| formula | case | functional | remark | transition-state energy relative to the adsorbed reactant [eV] |
|---|---|---|---|---|
| decomposition of surface-bound Si2Cl6 to surface-bound SiCl2SiCl3 and Cl on Si-terminated NbSi2(10-12) bearing an Cl precoverage of 7.8 per nm² | 1.53 nm² cell | rev-vdW-DF2 | this method missed its lab check on clean surfaces' barriers; the surface itself rearranges; the layer rearranges into a lower form than its reference; counts from the reactant's rearranged layer; only an estimate, as no saddle converged | 2.22 |